Computed values

La-doped tetragonal (P42/nmc) Hf$_{0.5}$Zr$_{0.5}$O$_2$ with La on 12.5% of cation sites and compensating vacancies on 3.12% of O sites (in-plane lattice fixed to the polar phase's (111) plane at 0% biaxial strain, most stable orientation of this phase, one Hf$_{14}$Zr$_{14}$La$_4$O$_{62}$ special quasirandom structure) was studied in PBEsol (remark: not checked against measurements; the tetragonal cell is distorted, and is tetragonal only on average), where its shortest edge length of the pseudo-cubic unit cell equals 5.159 Å, its middle pseudocubic lattice parameter equals 5.160 Å and its long-axis lattice parameter of the pseudocubic cell equals 5.172 Å.
Within transition-state theory on optB88-vdW//r2SCAN+rVV10 (no better than guessing on published processes), the initial uptake of bis(cyclopentadienyl)ruthenium after the inhibitor acetylacetone (enol) (100 Pa; a layer with a one-molecule gap in each cell wherever it stays) on clean ruthenium (0001) versus OH-terminated amorphous SiO$_2$ (4.1 OH/nm²) (precursor gas at 10 Pa) (remark: r2SCAN+rVV10 missed its lab check on sticking probabilities; first steps on ideal surfaces, not a film's selectivity; one patch of a glass that a learned potential made; the slab has a lower form; this approach missed its lab check on selectivity; uptake on Ru(0001) may be too high) is found to have a log10[uptake rate on Ru(0001) / uptake rate on SiO$_2$] at 150 °C of 14.4, a log10[uptake rate on Ru(0001) / uptake rate on SiO$_2$] at 250 °C of 11.3 and a log10[uptake rate on Ru(0001) / uptake rate on SiO$_2$] at 350 °C of 8.9.
vacant O site in amorphous In$_2$O$_3$ (180-atom supercell, sample 1) was studied in r2SCAN (remark: a learned potential made the glass; not checked against measurements; the RPA puts such levels lower in energy), where its E$_C$ − ε(+2/0) with each charge state at its lowest-energy site equals -0.72 eV.
Within PBEsol, pseudomorphic V on Re(0001) (remark: the same calculation in r2SCAN+rVV10 missed its lab check on wetting) is found to have a differential formation energy per atom of monolayer 1, unstrained bulk metal reference (wetting if negative) of 0.07 eV, an energy cost per atom of growing monolayer 2 from strain-free bulk metal of -0.07 eV, an energy cost per atom of growing monolayer 3 from strain-free bulk metal of 0.11 eV, a surface energy change Δγ at 1 ML, with the film metal referenced to its bulk of 0.18 J/m^2 and an overlayer-to-subsurface energy difference per atom, E$_{sub}$ − E$_{surf}$, for the first ML capped by one substrate layer of -0.11 eV.